compound; space group; system; method; remark; result
Al1 B2; P-3m1, no. 164; niobium substitutional on aluminum, 1 in 18; r2SCAN+SOC; -; electronic density of states near the Fermi level (within about 0.4 eV) 0.107 states/eV per atom
Cu3 Pd4 Pt1; Pmma, no. 51; neutral copper on the platinum site, 32-atom cell; r2SCAN+SOC; -; electronic density of states near the Fermi level (within about 0.4 eV) 0.796 states/eV per atom
Ba1 Cu2 In1 S4; I-42m, no. 121; neutral barium monovacancy, 32-atom cell; DFT (LDA); doubtful: the average over energy may be far from the value at the Fermi level itself, and can even change the other way; electronic density of states near the Fermi level (within about 0.4 eV) 0.534 states/eV per atom
cubic perovskite BaNbO3; Pm-3m, no. 221; nitrogen substitutional on oxygen, 1 in 24; DFT-PBEsol; -; electronic density of states near the Fermi level (within about 0.4 eV) 0.253 states/eV per atom
Ga1 P1 Ta4; P4/mcc, no. 124; -; DFT-PBEsol; -; electronic density of states near the Fermi level (within about 0.4 eV) 0.535 states/eV per atom
Ta5W2CN6; P3m1; -; WC; -; electronic density of states near the Fermi level (within about 0.4 eV) 0.307 states/eV per atom
Cr1 Cu2 Pt9; P4/mmm, no. 123; -; DFT-PBEsol; -; "electronic density of states near the Fermi level (within about 0.4 eV) 1.018 states/eV per atom; spin polarization near EF 16.10 %; maximum site-projected spin moment 2.377 Bohr magnetons"
Mo2 Se7 Te1 Ti2; Pm, no. 6; -; DFT (LDA); -; electronic density of states near the Fermi level (within about 0.4 eV) 0.613 states/eV per atom